DFT results

monoclinic SbSe2 [C2/m]
functional: HSE06
computed energy band gap: 1.2 eV

orthorhombic ZrWSi [Pnma]
functional: r2SCAN
average energy of a set of vacancies: 2.81 eV

monoclinic ScTi2O5 [C2/c]
functional: r2SCAN
K0: 198 GPa

monoclinic CaBi2O4 [C2/m]
functional: r²SCAN+rVV10
K0: 56 GPa

orthorhombic La3Ni3Zn [Cmcm]
functional: PBEsol
computed energy band gap: 0.0 eV

rhombohedral In4SnS8 [R3m], temperature: 300, doping: 20
functional: scattering in proportion to the density of states in r²SCAN with spin-orbit coupling
Seebeck coefficient at 300 K and an electron concentration of 10²⁰ cm⁻³ with a scattering rate proportional to the density of states: -7 uV/K
Seebeck coefficient α at 300 K for 10²⁰ cm⁻³ hole doping with relaxation time τ ∝ 1/DOS: 334 uV/K

PbSbO2I [Cmcm], (130) surface
functional: r²SCAN+rVV10
IP: 5.6 eV

trigonal Sr4Ru2O9 [P321]
functional: r2SCAN
net magnetization: 0.0 μ_B/atom

Sc2NbCrC3 [C2/m], (10-1) surface
functional: r2SCAN
surface energy: 2.2 J m⁻²

tetragonal CuMg2AlSe4 [I-4]
functional: HSE06
computed energy band gap: 2.7 eV

Zr2Be17 [R-3m], (10-11) surface
functional: r²SCAN+rVV10
surface energy: 2.9 J m⁻²

tetragonal NiRhSn4(101) surface [I422], no spin
functional: r2SCAN
surface energy: 0.7 J m⁻²

monoclinic PbCu2CdSe3S [Cm]
functional: r2SCAN
theoretical density: 6.06 g/cm3
E_hull (compound itself excluded from the hull): 91 meV/atom
E_coh per atom: 3.17 eV/atom
Fermi-level density of states: 0.20 per eV per atom

orthorhombic CeNi2Al5 [Immm]
functional: r2SCAN
maximum on-site magnetic moment: 0.91 μB
spontaneous magnetization: 0.00 T
absolute spin polarisation at the Fermi level: 0.00 %
energy advantage of parallel spin alignment over the best alternative arrangement: -6 meV per magnetic atom

tetragonal Tl5Al3Se8 [P-42m], H interstitial defect
functional: the study of a defect in HSE06 (with r²SCAN+rVV10's lattice and size correction)
HSE06 defect acceptor level above the VBM: 0.98 eV
min(ET − EV, EC − ET) for the deepest defect level in HSE06: 0.11 eV
HSE06 donor level of Hi below the conduction band minimum: 0.11 eV
HSE06 ΔE_form(H_i, q = +1) at the top of the valence band with the chemical potential taken from H2 gas: 0.68 eV

tetragonal ordered Hg0.75Zn0.25Te(102) surface [I-42m]
functional: r²SCAN+rVV10
surface energy: 0.3 J m⁻²

V6AlSn [Pm-3]
functional: r2SCAN
volume per atom: 15 Å³/atom

triclinic ordered Ca2ZnGe1.25Si0.75O7 [P1]
functional: r²SCAN+rVV10
K0: 82 GPa

trigonal Bi2InO6 [P321]
functional: r2SCAN
volume per atom: 14 Å³/atom

triclinic Zr7N8(1-11) surface [P-1]
functional: r2SCAN
WF: 2.5 eV

hexagonal LuPdIn [P-62m]
functional: r2SCAN
theoretical density: 10.58 g/cm3
E_hull (compound itself excluded from the hull): -29 meV/atom
E_coh per atom: 4.47 eV/atom
Fermi-level density of states: 0.70 per eV per atom

rhombohedral Pb3SnTe4 [R-3m]
functional: r²SCAN+rVV10
K0: 45 GPa

triclinic Rb3Se5 [P1]
functional: r²SCAN+rVV10
formation enthalpy: -0.9 eV/atom

rhombohedral Bi2SnTe4 [R-3m]
functional: r²SCAN+rVV10
formation enthalpy: -0.3 eV/atom
experiment: formation enthalpy = -170.5 kJ/mol (298 K, EMF)